Simulation summary

At the MS2 level, Y₃Zn₇Ga₄ [C2/m] shows a magnetization M of 0.00 μB/atom.

At the r2SCAN level, Fe₂TiGa [Fm-3m] shows a magnetization M of 0.93 μB/atom.

According to HSE06+D3, VW₇S₁₆ [P-6m2] has a magnetization M of 0.02 μB/atom.

At the r2SCAN level, RuCuZn2 [P4/mmm] shows a magnetization M of 0.00 μB/atom.

At the r2SCAN+D4 level, Li₂HfI₆ [R-3] shows a magnetization M of 0.00 μB/atom.

According to HSE06, Zn₂FeV₃O₁₁ [P-1] has a magnetization M of 0.00 μB/atom.

According to r2SCAN+rVV10, Bi₂Ir₂O₇ [Fd-3m] has a magnetization M of 0.00 μB/atom.

According to vdW-DF-cx, Ba₂RhCu [P6₃/mmc] has a magnetization M of 0.00 μB/atom.

At the HSE06 level, ordered CuGaSe₁.₅S₀.₅ [C2] shows a magnetization M of 0.00 μB/atom.

According to r2SCANh, NiIn₁₈Mo₂O₃₆ [P1] (remark: the magnetic order is undecided) has a magnetization M of 0.04 μB/atom.

At the r2SCAN level, SrGaAs [P3m1] shows a magnetization M of 0.00 μB/atom.

According to optB86b-vdW, BiInSe3 [R3m] has a magnetization M of 0.00 μB/atom.

At the HSE06 level, La₃AgSnS₇ [P6₃] shows a magnetization M of 0.00 μB/atom.

According to r2SCAN, Mg₈Rh₄B [Fd-3m] has a magnetization M of 0.00 μB/atom.

According to r2SCAN, MnPd₇₂Si₂₃ [P1] (remark: the magnetic order is undecided) has a magnetization M of 0.05 μB/atom.

According to vdW-DF3-opt2, Bi₂Se₂S [R-3m] has a magnetization M of 0.00 μB/atom.

At the r2SCAN level, Ca₄Ni₃(CN)₂C [C2/m] shows a magnetization M of 0.00 μB/atom.

At the r2SCAN level, Ti4SiN2 [Cmcm] shows a magnetization M of 0.00 μB/atom.

According to r2SCANh, PdSn₇W₈O₃₂ [C2] has a magnetization M of 0.00 μB/atom.

At the r2SCAN level, ZnGeAsP [I2₁2₁2₁] shows a magnetization M of 0.00 μB/atom.

At the rev-vdW-DF2 level, BiGa₇Se₂₀ [Cm] shows a magnetization M of 0.00 μB/atom.

According to r2SCAN, PdSc7B24O48 [P1] (remark: the magnetic order is undecided) has a magnetization M of 0.01 μB/atom.

At the r2SCAN level, CaPtZn2 [Cmcm] shows a magnetization M of 0.00 μB/atom.

At the r2SCAN+rVV10 level, CuBC₄N₄ [P-43m] shows a magnetization M of 0.00 μB/atom.

According to r2SCANh, Ag₈BiGa₇O₁₆ [P1] has a magnetization M of 0.00 μB/atom.

According to r2SCAN+rVV10, K₄ThO₄ [P-42₁c] has a magnetization M of 0.00 μB/atom.

At the r2SCAN level, Nd2Fe4Co13 [R3m] (remark: 4f moments left out) shows a magnetization M of 1.70 μB/atom.

According to r2SCAN, layered double perovskite La₂CuSnO₆ has a magnetization M of 0.00 μB/atom.

According to r2SCAN+U, Ac₃CoO₆ [Cmc2₁] (remark: the magnetic order is undecided) has a magnetization M of 0.40 μB/atom.

According to r2SCAN, MoRu₃P₂ [Pmn2₁] has a magnetization M of 0.00 μB/atom.

According to r2SCAN, ScGa₂ [Imma] has a magnetization M of 0.00 μB/atom.

According to r2SCAN, Ca₅ZnO₆ [P4/mmm] has a magnetization M of 0.00 μB/atom.